Simulation summary

Within r2SCAN+rVV10, FrCuAm2S4 (Cmcm) is found to have a net magnetic moment μ of 1.50 μB/atom.
Within r2SCAN+U, rhombohedral Sr3NiPtO6 (R-3c, No. 167) is found to have an electron effective mass for density of states calculations of 12 m_0, an effective conduction band density of states (300 K) of 1.1e+21 cm^-3, an energy separation to the next conduction band of the same spin of 0.00 eV, an energy separation to the opposite-spin conduction band minimum of 0.21 eV, a hole effective mass of 2.3 m_0 and a valence band DOS mass of 3.1 m_0.
Within DFT (r2SCAN), orthorhombic Sr3Pt2Al9 (Immm, No. 71) is found to have a calculated E_g (with SOC) of 0.00 eV.
Within DFT (r2SCAN), rhombohedral Hf2Cu2Be15 (R-3m, No. 166) is found to have a principal component of the electric field gradient at the hafnium site of -7.97 ×10²¹ V/m², a η of the EFG at Hf of 0.00, a Hf quadrupolar coupling constant C_Q (absolute value) of 650 MHz, a maximum hafnium nuclear quadrupole resonance (NQR) frequency of 139 MHz, a principal component of the electric field gradient at the copper site of -2.94 ×10²¹ V/m² and a η of the EFG at Cu of 0.00.
triclinic C12H7BrN2O2S (P-1, No. 2) was studied in hybrid DFT (HSE06), where its calculated direct band gap equals 3.37 eV and its calculated E_g (with SOC) equals 3.29 eV.
orthorhombic NiIr2 (Immm, No. 71) was studied in DFT (r2SCAN), where its real part of the relative permittivity at 633 nm equals -24 and its imaginary part of the dielectric constant at a wavelength of 633 nm equals 40.
monoclinic Mg2CrTaO6 (P21/m, No. 11) was studied in r2SCAN+U shifted to the HSE06 gap, where its zero-frequency electronic refractive index equals 2.05, its high-frequency relative permittivity equals 4.22, its index of refraction n for 589 nm light equals 2.10, its long-wavelength refractive-index anisotropy equals 0.038, its birefringence at 589 nm equals 0.042 and its reciprocal dispersive power equals 31.
Within r2SCAN+U, ZnFe2O4 (R3m) is found to have a distance between the nearest iron and oxygen atoms of 1.90 angstrom and a distance between the nearest zinc and oxygen atoms of 1.95 angstrom.
orthorhombic CsTbSiS4 (P212121, No. 19) was studied in r2SCAN+rVV10, where its elastic modulus c11 equals 55.7 GPa, its elastic modulus c12 equals 16.2 GPa, its elastic modulus c13 equals 11.3 GPa, its elastic modulus c22 equals 73.8 GPa, its elastic modulus c23 equals 11.7 GPa and its elastic modulus c33 equals 51.0 GPa.
Within DFT (r2SCAN), rhombohedral Ti6VIn (R-3m, No. 166) is found to have a distance between the nearest titanium and vanadium atoms of 2.71 angstrom, a closest Ti–Ti contact distance of 2.74 angstrom and a distance between the nearest titanium and indium atoms of 2.90 angstrom.
Within DFT (r2SCAN), orthorhombic Y2IrAuGa4 (Amm2, No. 38) is found to have an ε_2^inter(3 eV) of 16 and an ε_2^inter(5 eV) of 9.8.
Within r2SCAN+U, rhombohedral Sr3YCrO6 (R-3c, No. 167) is found to have a dE_g/dP of -10.2 meV/GPa, a calculated hydrostatic deformation potential of the gap (dE_g/dlnV) of 1.17 eV, a calculated V(∂E_g^dir/∂V) of 1.11 eV, a logarithmic derivative of the magnetic moment with respect to volume of 0.11 and a bulk modulus of 115 GPa.
Within r2SCAN with spin–orbit coupling, cubic NaAg3S2 (Fd-3m, No. 227) is found to have a spin splitting ΔE_VB of 0.00 meV, a valence-band linear Rashba/Dresselhaus spin-splitting coefficient of 0.00 eV Å, a conduction-band spin splitting of 0.00 meV and a k-linear conduction-band spin-splitting coefficient of 0.00 eV Å.
Within r2SCAN+rVV10, triclinic C14H14IN3O2 (P-1, No. 2) is found to have a volume of 10.3 Å^3/atom.
orthorhombic Cu2CrF6 (Pnnm, No. 58) was studied in r2SCAN+U, where its DOS at E_F equals 0.42 per eV per atom.
cubic CaLaZnGe (F-43m, No. 216) was studied in DFT (r2SCAN), where its volume equals 25.1 Å^3/atom.